We ran HISS on Te_O in β-gallium oxide (3-fold Ga-coordinated O site, mean distance 1.91 Å, total magnetic moment 1 μB for q = +1 and 0 μB for q = 0) (remark: one charge is never the lowest (negative U); the host also self-traps holes; from an extrapolated curve; such barriers missed their lab check, and real ones can be far lower) and found that its classical activation energy for hole capture at charge 0, from the CC diagram is 0.77 eV.

We ran RPBE on rescaled r²SCAN geometries on an unsupported (110) film with a thickness of 0.67 nm, made of tungsten (W) in Im-3m (3 atomic planes, ordered array of 7 H adatoms per nm² on the upper surface) (remark: this method missed its lab check on elements' work functions) and found that its electron work function W, mean of the top and bottom sides is 4.61 eV.